Computed values

PET-OMat-S (machine-learned potential) run on InGa4As2Sb3 (R3m, no. 160), [0001] axis strained by +1.5%, remaining dimensions unchanged (remark: without LO-TO splitting) finished: ω_max(Γ) = 233 1/cm
HSE06 run on Pt2NiGa (P4/mmm, no. 123) (remark: doubtful: the run may have ended in a false, metastable or unconverged electronic or spin state; without LO-TO splitting) finished: ω_max(Γ) = 225 1/cm
PBEsol run on HfTiVSi6 (Cm, no. 8) (remark: without LO-TO splitting) finished: ω_max(Γ) = 366 1/cm
EAM (force field) run on Ti3Co2Cu3 (P-62m, no. 189) (remark: without LO-TO splitting) finished: ω_max(Γ) = 322 1/cm